HSE06 on r²SCAN geometries run on amorphous Ga-Zn oxide (Ga:Zn = 1:2), Zn atom (bonded to 4 O at 1.93 to 2.09 Å), defect-free, quenched sample 4 (remark: such values missed their lab check; a learned potential made the glass) finished: quadrupole coupling C_Q of ⁶⁷Zn = 37.4 MHz
r²SCAN molecular dynamics run on hydroxylated m-HfO2(-111) (2.3 terminal + 2.3 bridging OH nm⁻²), one impact of a neutral 25 eV Ar atom, incident along the normal, aimed at a point 0.1 Å from the highest Hf atom, on a line that passes 1.78 Å from O 0.7 Å below the top and 0.10 Å from Hf 1.7 Å below the top, slab at 0 K, depths below the host's highest atom, negative above it (remark: the total energy wasn't well conserved; one trajectory, not a mean) finished: gain in potential energy (at 39.7 fs) = 3.51 eV, gain in potential energy (at 48.7 fs) = 3.16 eV, gain in potential energy (at 57.7 fs) = 4.17 eV, gain in potential energy (at 98.2 fs) = 8.61 eV, gain in potential energy (at 503.8 fs) = 4.98 eV
DFT-HSE06 run on hafnon (HfO4Si), vacancy–La defect pair (Vac_O–La_Hf), charge +2, spin 1/2, about C1 symmetry, nucleus: Hf with 8 O at 2.04 to 2.29 Å, 2.1 Å from the atom with the most spin (remark: the defect's images may have set the spin's place; the isotropic part lacks core polarization) finished: principal ¹⁷⁷Hf hyperfine value (smallest in size) = -17.0 MHz, principal ¹⁷⁷Hf hyperfine value (middle in size) = -17.9 MHz, principal ¹⁷⁷Hf hyperfine value (largest in size) = -19.3 MHz
ωB97M-V/SMD//B3LYP-D4 run on the first transition state in the aqueous cleavage of the Si-N bond of Si(OH)2F-NHSiH3 (a cluster model of silicon nitride) by H2F3⁻, 3 further explicit waters, etchant at 1 mol/L, associative path; at this point: Si-F forms and H transfer finished: Si-N Wiberg bond order (bond to the leaving group) = 0.67, intrinsic atomic orbital charge on the central Si = 1.92 e, intrinsic atomic orbital charge on the leaving N = -1.13 e, Si-F Wiberg bond order (forming bond) = 0.17
RPBE ΔSCF on r²SCAN+rVV10 geometries run on uncovered (0001) face of cobalt, Al atom (in C2H6Al; bonded to 2 C, and to 3 Co of the surface) of the adsorbed product of the step AlMe3 → AlMe2* + Me*, adsorption density 1.19 nm⁻² (remark: not checked against measurements; the product may have lower forms) finished: core-level Al 2p3/2 binding-energy shift (relative to Al bonded to 3 C in gaseous AlMe3, after adding the adsorbate-free surface's work function) = -2.26 eV
HSE06 on r²SCAN geometries run on amorphous gallium zinc oxide with an atomic Ga:Zn ratio of 1:5, O atom (bonded to 1 Ga and 2 Zn at 1.81 to 1.98 Å), quenched, defect-free, sample ID 6 (remark: such values missed their lab check; a learned potential made the glass) finished: quadrupole coupling C_Q of ¹⁷O = 4.03 MHz
RPBE on r²SCAN+rVV10 geometries run on single Pt atom on suspended 1H-MoS2 monolayer with a nearest opposite-face pair of S vacancies at 6% biaxial tension (remark: the same calculation in r2SCAN+rVV10 missed its lab check) finished: energy relative to an adatom on the pristine sheet (at its deepest site) = -2.73 eV, energy relative to an adatom on the pristine sheet (at the transition state for passing through) = -2.79 eV
rev-vdW-DF2 run on CH2CH2OH adsorbed on Rh(111) precovered with 1.9 acac per nm², 1.57 nm² cell, acac: acetylacetonate finished: shortest bond from adsorbate C to surface Rh = 2.09 Å, shortest bond from adsorbate O to surface Rh = 2.19 Å, longest C-H bond length within the adsorbate = 1.11 Å, C-C bond length within the adsorbate = 1.51 Å, C-O bond length within the adsorbate = 1.45 Å, O-H bond length within the adsorbate = 1.01 Å